FeSb$_3$(PO$_4$)$_6$ in R3; DFT-HSE06; sizes of the largest moments within atomic spheres (Fe): 4.14 μB
Na$_2$MnGeO$_4$ in Pc; DFT-HSE06; sizes of the largest moments within atomic spheres (Mn): 4.05 μB
Pr2NiCoO6 in R-3; DFT-HSE06 (remark: 4f moments left out); sizes of the largest moments within atomic spheres (Ni): 1.59 μB; sizes of the largest moments within atomic spheres (Co): 1.34 μB
CsRb$_2$MoF$_6$ in P2$_1$/c; DFT-HSE06; sizes of the largest moments within atomic spheres (Mo): 1.76 μB
BaSmFe2O5 in P4/mmm; DFT-HSE06 (remark: 4f moments left out); sizes of the largest moments within atomic spheres (Fe): 3.76 μB
Rb$_3$Ti$_2$Br$_9$ in Cmc2$_1$; DFT-HSE06; sizes of the largest moments within atomic spheres (Ti): 0.84 μB
Y$_3$UZr$_2$N$_6$ in C2/m; DFT-HSE06; sizes of the largest moments within atomic spheres (U): 0.98 μB
Cs$_2$NaVBr$_6$ in Fm$\bar{3}$m; DFT-HSE06; sizes of the largest moments within atomic spheres (V): 1.84 μB
RbZnRuCl$_6$ in P312; DFT-HSE06; sizes of the largest moments within atomic spheres (Ru): 0.75 μB
NaAgCrCl$_6$ in C2; DFT-HSE06; sizes of the largest moments within atomic spheres (Cr): 2.73 μB; sizes of the largest moments within atomic spheres (Ag): 0.42 μB; sizes of the largest moments within atomic spheres (Cl): 0.13 μB
CsMo(AsO$_4$)$_2$ in P$\bar{1}$; DFT-HSE06; sizes of the largest moments within atomic spheres (Mo): 0.52 μB
Fr$_2$MnBr$_5$ in I4mm; DFT-HSE06; sizes of the largest moments within atomic spheres (Mn): 3.95 μB